Simulation summary

cubic scandium sesquioxide, Hᵢ defect, charge -1, atom: Sc with 6 O at 2.03 to 2.13 Å, 4.1 Å from the defect / r2SCAN / Bader charge of Sc (ground state) 2.07 e / change in the Bader charge of Sc (from the perfect crystal) -0.01 e